Calculated properties

[DFT (PBE)] Pb5S4Se [R-3m], -0.8% [1-100] uniaxial strain: c-axis length = 52.55 Å, mass per unit volume = 7.486 g/cc, average nearest-neighbor distance = 3.008 Å, shortest Se–X distance (X in the first shell) = 3.082 Å, longest Se bond length in the first coordination shell = 3.085 Å, strain averaged over the two transverse directions = 0.247 %
[r2SCAN meta-GGA] CsPbBrCl2 [P4/mmm], -2% biaxial strain in the (100) plane: c-axis length = 5.840 Å, mass per unit volume = 4.412 g/cc, average nearest-neighbor distance = 3.060 Å, shortest Cl–X distance (X in the first shell) = 2.776 Å, longest Cl bond length in the first coordination shell = 2.850 Å, strain component in the direction normal to (100) = 0.619 %
[r2SCAN+D3(BJ)] trigonal Se [P3121]: c-axis length = 5.022 Å, mass per unit volume = 4.857 g/cc, average nearest-neighbor distance = 2.384 Å, shortest Se–X distance (X in the first shell) = 2.384 Å, longest Se bond length in the first coordination shell = 2.384 Å [observed: a = 4.36, c = 4.96 Å (γ), density 4.79 g/cm³ (α, blue, hexagonal, 293 K)]
[DFT (PBEsol)] GeTiO3 [P4mm] (remark: doubtful): c-axis length = 4.464 Å